Simulation summary

KPtO6I (P312)
functional: MACE-MPA-0 (machine-learned potential)
volume: 16.2 Å³/atom